First-principles data

Q: What does DFT (r2SCAN) give for In6 Mo1 O12 (R-3)?
A: The formation energy is -1.88 eV atom⁻¹.

Q: What does r2SCAN+rVV10 give for Ag2 P1 Se5 (P1)?
A: The formation energy is -0.01 eV atom⁻¹.

Q: What does DFT (r2SCAN) give for Cu1 Ti4 Zn3 (P4/mmm)?
A: The formation energy is -0.21 eV atom⁻¹.

Q: What does r2SCAN+U give for Cr4 Cu3 O12 Zn1 (Im-3)?
A: The formation energy is -1.59 eV atom⁻¹.

Q: What does r2SCAN+rVV10 give for PdVSe5 (Cmcm)?
A: The formation energy is -0.44 eV atom⁻¹.

Q: What does DFT (r2SCAN) give for Sr3Ce2PaN6 (C2/m)?
A: The formation energy is -1.50 eV atom⁻¹.

Q: What does r2SCAN+rVV10 give for Be1 Mg1 Te2 (P-4m2)?
A: The formation energy is -0.68 eV atom⁻¹.

Q: What does DFT (r2SCAN) give for Mo5 Nb2 Ta1 (I4/mmm)?
A: The formation energy is -0.13 eV atom⁻¹.

Q: What does DFT (r2SCAN) give for Ce1 Cs4 F12 Na3 (Im-3m)?
A: The formation energy is -3.06 eV atom⁻¹.

Q: What does DFT (r2SCAN) give for Ni6 Pt2 W1 (P-1)?
A: The formation energy is -0.07 eV atom⁻¹.

Q: What does r2SCAN+rVV10 give for I4 Nb4 Te17 (C2/c)?
A: The formation energy is -0.36 eV atom⁻¹.

Q: What does r2SCAN+rVV10 give for Pd3 Te16 V4 (C2/m)?
A: The formation energy is -0.34 eV atom⁻¹.

Q: What does DFT (r2SCAN) give for Au3 Ba2 Ga5 (Ibam)?
A: The formation energy is -0.60 eV atom⁻¹.

Task: estimate the r2SCAN+rVV10 result for Bi1 Cs1 I6 Li2 (R-3).
Answer: formation energy -1.09 eV atom⁻¹

Q: What does DFT (r2SCAN) give for Zr2Ti5Co2Pd (P4/mbm)?
A: The formation energy is -0.26 eV atom⁻¹.

Q: What does DFT (r2SCAN) give for Au2 Ba1 In1 Zn2 (P-3m1)?
A: The formation energy is -0.47 eV atom⁻¹.

Task: estimate the DFT (r2SCAN) result for Mg1 Pt1 Zn11 (C2/m).
Answer: formation energy -0.14 eV atom⁻¹

Task: estimate the DFT (r2SCAN) result for Au3Sn4As (Cmmm).
Answer: formation energy -0.08 eV atom⁻¹

Task: estimate the DFT (r2SCAN) result for Bi1 In2 Pd9 (P4/mmm).
Answer: formation energy -0.41 eV atom⁻¹

Task: estimate the r2SCAN+rVV10 result for CH₅N₅O (Fdd2).
Answer: formation energy -0.28 eV atom⁻¹

Task: estimate the DFT (r2SCAN) result for Pb3 Pd5 (C2/c).
Answer: formation energy -0.29 eV atom⁻¹

Q: What does DFT (r2SCAN) give for AcCrPoO6 (P-31c)?
A: The formation energy is -2.13 eV atom⁻¹.

Task: estimate the DFT (r2SCAN) result for C1 Ti4 (R-3m).
Answer: formation energy -0.37 eV atom⁻¹

Q: What does DFT (r2SCAN) give for Cu1 Ga6 Rh5 (Immm)?
A: The formation energy is -0.59 eV atom⁻¹.